First-principles data

[r²SCAN] TiWHf₂O₈ (Immm, #71), (001) facet, 10.1 Å slab: E_vac − EF = 3.77 eV
[GGA-PBEsol] CrMo₂VN₄ (P3m1, #156), (11-20) facet, 6.9 Å slab: E_vac − EF = 4.17 eV
[WC] TaNb4Mn5 (P4/mmm), (101) surface, 11.9 Å film: E_vac − EF = 3.40 eV
[rev-vdW-DF2] Au3CuIn2Sn6 (P-3m1), (10-10) surface, 3.8 Å film: E_vac − EF = 4.35 eV
[HISS] ZnSc₂N (Cmcm, #63), (001) facet, 8.8 Å slab: E_vac − EF = 3.45 eV
[HSE] CuY₂Te, (010) film, thickness ≈ 11 Å, indices referred to the ordered cell, S substituted for the outermost Te: E_vac − EF = 2.68 eV
[HSE] SnAgNi₂, (100) film, ~9 Å thick ({0001} of the parent hexagonal lattice): E_vac − EF = 4.66 eV
[GGA-PBEsol] ordered Ta₁.₅Nb₀.₅Mo (P4/mmm, #123), (110) facet, 6.8 Å slab: E_vac − EF = 4.71 eV
[optPBE-vdW] Co₃IrRu, (010) film, thickness: approx. 7 Å, indexing: ordered cell: E_vac − EF = 5.16 eV
[r2SCAN+SOC] Hf2TaSe6, neutral Se vacancy (next to 3 Hf) in a sheet, 27-atom cell (remark: doubtful): E_vac − EF = 4.97 eV
[r2SCAN+D3(BJ)] Be4B (P4/nmm), (100) surface, 5.0 Å film: E_vac − EF = 4.82 eV
[GGA-PBEsol] Al₂CoHf (Cmcm, #63), (001) facet, 16.5 Å slab: E_vac − EF = 4.02 eV
[r²SCAN] Ga₂AgAu₄La (R-3m, #166), (11-20) facet, 6.7 Å slab: E_vac − EF = 4.13 eV
[MS1] Mn3Fe (P63/mmc), (10-11) surface, 11.5 Å film: E_vac − EF = 4.49 eV
[optB86b-vdW] Mg₂B (C2/m, #12), (010) facet, 9.4 Å slab: E_vac − EF = 3.88 eV
[N12] GaRu₂Sc₃ (P4/mmm, #123), (101) facet, 12.2 Å slab: E_vac − EF = 3.45 eV
[HSE03] Mn2Bi3, (0001) film, about 9 Å thick, with Cr for the outermost Mn: E_vac − EF = 3.68 eV
[r²SCAN] SnRhLu (P-62m, #189), (10-10) facet, 19.5 Å slab: E_vac − EF = 3.87 eV
[HSE] Ta3Mo2Rh, (010) film, about 13 Å thick ({110} on the underlying cubic axes), with Mn for the outermost Mo: E_vac − EF = 4.62 eV
[DFT-LDA] Zn₅Ir₆Ge (Cmmm, #65), (010) facet, 19.1 Å slab: E_vac − EF = 5.00 eV
[HSE] Pd₁₂W (Im-3, #204), (001) facet, 3.7 Å slab: E_vac − EF = 4.58 eV
[GGA-PBEsol] CuNiSb₂ (P-3m1, #164), (10-10) facet, 10.5 Å slab: E_vac − EF = 4.50 eV
[vdW-DF3-opt1] InAuMg, (110) film, thickness ≈ 9 Å, Ag substituted for the outermost Au: E_vac − EF = 4.23 eV
[HSE] Ga₂ZnIr₃ (P4/mmm, #123), (110) facet, 4.3 Å slab: E_vac − EF = 4.89 eV
[r²SCAN] NiRhMo₂ (Pmmm, #47), (110) facet, 6.6 Å slab: E_vac − EF = 4.95 eV
[AM05] HfTeSe₄, chlorine at the selenium position (next to 2 Hf and 1 Te) in a sheet, 1 of 24 replaced (remark: doubtful): E_vac − EF = 4.52 eV
[GGA-PBEsol] BaAu2SnSb (I-4m2), (100) surface, 7.1 Å film: E_vac − EF = 3.93 eV
[GGA-PBEsol] L10 IrTa, (110) facet, 4.0 Å slab: E_vac − EF = 4.45 eV
[vdW-DF3-opt2] Al₃Ni₂Ta (P4/mmm, #123), (110) facet, 6.1 Å slab: E_vac − EF = 4.72 eV
[GGA-PBEsol] Zn₄AgSr₅ (P4/mmm, #123), (101) facet, 11.2 Å slab: E_vac − EF = 3.03 eV
[r²SCAN] AlGa₂LaMg (I-4m2, #119), (100) facet, 4.3 Å slab: E_vac − EF = 3.55 eV
[GGA-PBEsol] Sc5SbSe5 (C2/m), (100) surface, 11.5 Å film: E_vac − EF = 3.84 eV